## baddeleyite-type hafnium(IV) oxide, Sn incorporated on the Hf sublattice neighboring Ca incorporated on the Hf sublattice
HSE06 results
remark: the host may rearrange around Ca_Hf–Sn_Hf(0); the host may rearrange around Ca_Hf(0)
pairing energy for Ca_Hf^{0} + Sn_Hf^{0} -> (Ca_Hf-Sn_Hf)^{0} (> 0 is attractive): 0.32 eV